Simulation summary

Task: estimate the r²SCAN result for a (001)-oriented Cu2HgGeSe2S2 surface (C2) (terminated by half a layer of Hg over Se).
Answer: outer atoms move out from slab middle (Hg) -1.01 Å

Task: estimate the r2SCAN+rVV10 result for a (100)-oriented K3CeP2S8 surface (P21/c) (terminated by P over 2 S).
Answer: outer atoms move out from slab middle (P) -0.30 Å

Task: estimate the r²SCAN result for the (010) surface of La2Ti2SiO9 (C2/m) (ending in Ti (out of TiO4) over 4 O (out of TiO4) and O).
Answer: outer atoms move out from slab middle (Ti) -0.22 Å

Q: What does r²SCAN give for a (001)-oriented Ca3VN3 surface (Cmcm) (terminated by Ca3VN3 over Ca3VN3)?
A: The outer atoms move out from slab middle (Ca) is -0.06 Å, the outer atoms move out from slab middle (V) is 0.02 Å and the outer atoms move out from slab middle (N) is -0.10 Å.

Task: estimate the r²SCAN result for a (0001)-oriented Hf6FeGa2 surface (P-62m) (terminated by half a layer of Hf3Fe over Hf3Ga2).
Answer: outer atoms move out from slab middle (Hf) -0.25 Å and outer atoms move out from slab middle (Fe) -0.05 Å

Task: estimate the r²SCAN result for the (100) surface of Sr3Ru4Ga4 (I-43m) (ending in 2 Ga over 2 Ru).
Answer: outer atoms move out from slab middle (Ga) -0.13 Å

Q: What does r²SCAN give for the (310) surface of Zn2SnO4 (Cmmm) (ending in half a plane of O over Zn, half a plane of O and Sn)?
A: The outer atoms move out from slab middle (O) is -0.01 Å.

Task: estimate the r²SCAN result for a (110)-oriented TmNi4In surface (F-43m) (terminated by half a layer of Ni over TmNi2In).
Answer: outer atoms move out from slab middle (Ni) -0.30 Å

Q: What does r²SCAN give for a (111)-oriented Ru2CrGe surface (Fm-3m) (terminated by half a layer of Ge over Ru)?
A: The outer atoms move out from slab middle (Ge) is -0.18 Å.

Task: estimate the r²SCAN result for the (0001) surface of rhombohedral Cr2S3 (R-3) (ending in half a plane of Cr over 3 S).
Answer: outer atoms move out from slab middle (Cr) -0.40 Å

Q: What does r²SCAN give for the (110) surface of ThIn3 (Pm-3m) (ending in half a plane of In over ThIn)?
A: The outer atoms move out from slab middle (In) is -0.17 Å.

Task: estimate the r²SCAN result for a (0001)-oriented BaPb3-type yttrium trialuminide surface (terminated by Y over 3 Al).
Answer: outer atoms move out from slab middle (Y) 0.01 Å